Computed values

LDA run on Ba3SrGe2Se8 (Pm) finished: volume = 28.4 Å³/atom